When Sr2Ni4GaGe3 [P-4m2] is calculated with r²SCAN, the number of 4s electrons per germanium atom in filled states is 1.6, the barycentre of the filled part of the Ge 4s band referenced to the Fermi energy is -8.80 eV, the number of 4p electrons per germanium atom in filled states is 3.3 and the barycentre of the filled part of the Ge 4p band referenced to the Fermi energy is -3.00 eV. We ran r²SCAN on the Ta-Cu-Au compound Ta₂CuAu [Pmm2] and found that its Fermi-level DOS including spin-orbit effects is 0.47 per eV per atom. When the Ca-Pd-Zn compound Ca₂Pd₅Zn₅ [Pmmm] is calculated with r²SCAN, the unscreened Drude plasma frequency ħω_p is 4.84 eV, the lowest bare plasma energy over all polarisations is 3.47 eV, the lowest bulk plasmon energy is 6.46 eV, the plasmonic figure of merit −ε′/ε″ at 633 nm is 0.90, the fraction of incident sunlight absorbed by an opaque specimen is 32 % and the daylight transmittance of a 10 nm film is 37 %. When the Rh-Nb-In compound Rh₂NbIn [Fm3̄m] is calculated with r²SCAN, the absorption cross section per unit volume of a small sphere in water from 400 to 700 nm is 7.0 μm²/μm³ and the absorption cross section per unit volume of a small sphere in water from 700 to 1350 nm is 5.5 μm²/μm³. We ran r2SCAN+rVV10 on C₁₆H₁₃BrFN₃O₂S [P1̄] and found that its ⟨q_Bader⟩(F) is -0.70 e. When the Sc-Co-Ga compound Sc₃CoGa₃ [C2/m] is calculated with r²SCAN, the ⟨V_Bader⟩(Sc) is 12.3 Å^3, the ⟨V_Bader⟩(Co) is 17.9 Å^3 and the ⟨V_Bader⟩(Ga) is 24.3 Å^3. We ran r²SCAN on ScPd12In3 [P4/mmm] and found that its Sc 3d contribution to N(E_F) in states per eV per Sc atom is 0.36, its Pd 4d contribution to N(E_F) in states per eV per Pd atom is 0.70, its In 5s contribution to N(E_F) in states per eV per In atom is 0.18 and its In 5p contribution to N(E_F) in states per eV per In atom is 0.16. When HgCd3Cl8 [R-3m] is calculated with r2SCAN+rVV10 shifted to the HSE06 gap, the refractive index n (λ → ∞) is 1.89, the clamped-ion dielectric permittivity ε(∞) is 3.57, the RI at 589 nm is 1.93, the Δn(λ → ∞) is 0.046, the birefringence (λ = 589 nm) is 0.048 and the V-number is 32. We ran r²SCAN on SrAgAl2 [R3m] and found that its wavelength of the reflectance dip is 570 nm and its reflectance R(λ_dip) is 40 %. When the potassium copper arsenide K₅CuAs₂ [R3̄m] is calculated with r2SCAN+rVV10, the E_above_hull is 0.0 meV per atom, the cohesive energy is 2.32 eV atom⁻¹ and the density ρ is 2.82 g/cm3. We ran r2SCAN+rVV10 on PtS2Cl2 [C2/m] and found that its shear modulus is 24.7 GPa, its Young's modulus is 61.5 GPa, its Poisson's ratio is 0.24, its density ρ is 5.29 g/cm3, its modulus of hydrostatic compression is 29.2 GPa and its A^U is 5.1. When Ca3 S2 Te1 [P3̄m1] is calculated with r2SCAN+rVV10, the conduction-band density-of-states effective mass is 1.0 m_e, the conduction band effective density of states N_c at 300 K is 2.7e+19 per cm³, the energy of the next conduction band above the lowest one is 1.56 eV, the hole effective mass is 0.83 m_e, the hole DOS mass m_dh is 1.5 m_e and the effective valence band density of states (300 K) is 4.7e+19 per cm³. When the Sc-Ni-Ru compound Sc₆NiRu₅ [Immm] is calculated with r²SCAN, the bulk elastic modulus is 145 GPa. We ran r²SCAN on the zirconium vanadium platinum nitride Zr₂VPtN [P4/mmm] and found that its real part ε_1 of the complex permittivity for 633 nm light is 5.9 and its Im(ε) at 633 nm is 20. We ran r2SCAN+rVV10 shifted to the HSE06 gap on the potassium sodium thallium bromide K₃Na₂TlBr₆ [C2/m] and found that its n(589 nm) at 32° from the a axis is 1.78, its refractive index along the b axis at 589 nm is 1.78 and its refractive index (589 nm, 44° from c) is 1.80. When RbNaTcBr6 [P-31c] is calculated with HSE06, the theoretical smallest direct gap is 2.97 eV. We ran HSE06 on 1:2 ordered perovskite Ba₃MgNb₂O₉ and found that its theoretical smallest direct gap is 4.49 eV and its theoretical band gap with SOC is 4.25 eV. We ran r²SCAN on NiAlSi [Pnma] and found that its imaginary dielectric function ε_2 (interband only) at 3 eV is 21 and its imaginary dielectric function ε_2 (interband only) at 5 eV is 9.6. We ran r2SCAN+U shifted to the HSE06 gap on BaV(AsO4)2 [C2/m] and found that its refractive index n (λ → ∞) is 1.87, its clamped-ion dielectric permittivity ε(∞) is 3.48, its RI at 589 nm is 1.91, its Δn(λ → ∞) is 0.068, its birefringence (λ = 589 nm) is 0.082 and its V-number is 24. When Cr1 Ge2 Na1 O6 [C2/c] is calculated with r2SCAN+U, the m*_h,b is 4.0 m_e, the effective mass of holes at 23° to the ab-plane normal is 9.7 m_e and the effective mass of holes in the [101̄] direction is 13 m_e. When Cs2 H6 Si1 [P3̄m1] is calculated with r²SCAN, the m_h (∥ ab) is 1.9 m_e and the hole eff. mass (c direction) is 1.6 m_e. We ran r²SCAN on the Sc-Ti-Al compound ScTi₂Al₄ [I4/mmm] and found that its shear modulus is 71.5 GPa, its Young's modulus is 175 GPa, its Poisson's ratio is 0.22, its density ρ is 3.37 g/cm3, its modulus of hydrostatic compression is 104 GPa and its A^U is 0.48. We ran r²SCAN on the Y-Rh compound YRh₃ [R3̄m] and found that its V/N is 17.1 Å³/atom. We ran r2SCAN+U on the nickel palladium plutonium oxide NiPdPuO₆ [P3̄1c] and found that its E_above_hull is 162 meV per atom and its density ρ is 8.10 g/cm3.